First-principles data

Compound  Symmetry  System  Functional  Remark  Volume [Å^3/atom]
In2 Se1 Te1  P-6m2  -  BLYP+D3(BJ)  -  32.3
In3AsSb2  P-3m1  -  DFT-PBEsol  -  25.8
Co1 Ge2 Pt2 Ti1  P-6m2  at 9 GPa  PET-OMat-S (machine-learned potential)  -  14.1
Ag1 Al5 Co4  P4/mmm  -  hybrid DFT (HSE06)  doubtful  12.6
Pt1 S3 Se1 Sn1  Pm  -  r2SCAN+rVV10  -  21.8
Bi1 Cu2 In1 Ni2  P-6m2  -  SOGGA  -  14.7
As8 Te3  R-3m  -  rev-vdW-DF2  -  24.4
F6 Mg1 Zr1  P4/mmm  -  OFR2  -  16.5
W4Ge3Si5  Cm  +1.2% biaxial strain in the (010) plane  DFT-PBEsol  -  14.3
IrCu4Al5  P4/mmm  -  hybrid DFT (HSE06)  -  13.3
Sc2CrAg  P4/mmm  -  DFT-PBEsol  -  18.1
Al4 Co2 Ir1 Pt1  R-3m  -  HISS  doubtful  13.1